β-silicon nitride, defect pair of Si-site P and N-site O, q = +1, S = 1/2, 3-fold coordinated N site with a mean Si–N distance of 1.73 Å, approximate Cs symmetry by hybrid DFT (HSE06) (remark: this charge is never the stable one) => net spin on all the N atoms 0.44 electrons, net spin on all the O atoms 0.00 electrons, net spin on all the P atoms 0.54 electrons, net spin on all the Si atoms 0.03 electrons